We ran HSE06 on r2SCAN geometries on an O atom (bonded to 2 In and 1 Ga; to 3 In and 1 Ga without the defect; 3.19 Å from the defect) at interstitial H (charge -1; as a hydroxyl; nearest metals Zn at 2.5 Å, In at 2.7 Å, In at 2.7 Å, Ga at 2.9 Å and Ga at 3.6 Å) in low-density amorphous InGaZnO4 (4.75 g/cm³) (remark: such values missed their lab check; a learned potential made the glass; it may ionize in a larger cell; metals trap two of the electrons, and in HSE06 such forms are almost never as stable as charge +1; the sign means little, as η is near 1) and found that its ¹⁷O quadrupole coupling constant (C_Q) is 4.89 MHz.